DFT results

According to r2SCAN-L, WTaS2Te2 (space group P3m1) has a density of states within about 0.4 eV of the Fermi energy of 0.488 states/eV per atom.

At the revTPSS level, SnCu6O8 (space group Fm-3m) (at a pressure of 6 GPa) shows a density of states within about 0.4 eV of the Fermi energy of 0.419 states/eV per atom.

According to DFT-PBEsol, RhNiPt2Al4 (space group Imm2) (-2.4% uniaxial strain along [010]) has a density of states within about 0.4 eV of the Fermi energy of 0.425 states/eV per atom.

According to DFT-HSE06, Ta3ZrMg5 (space group C2/c) has a density of states within about 0.4 eV of the Fermi energy of 0.418 states/eV per atom.

At the MS-PBEl level, Li2Au (space group Pnma) shows a density of states within about 0.4 eV of the Fermi energy of 0.302 states/eV per atom and an E − E(Immm) of 20.21 meV atom⁻¹.

At the vdW-DF-cx level, NiCoFe (space group Pnma) shows a density of states within about 0.4 eV of the Fermi energy of 1.347 states/eV per atom, a spin polarisation of the electronic states near the Fermi level of -23.03 % and a maximum local spin moment of 2.434 Bohr magnetons.

According to DFT-PBEsol, Ga3In8 (space group C2/m) (keeping the In8Sn3 lattice) (remark: doubtful: the k-mesh, or the interpolation on it, may be too coarse) has a density of states within about 0.4 eV of the Fermi energy of 0.492 states/eV per atom.

According to r2SCAN+SOC, In8CuAuNi2 (space group P422) ([001]–[110] shear strain: +0.75%) has a density of states within about 0.4 eV of the Fermi energy of 0.404 states/eV per atom.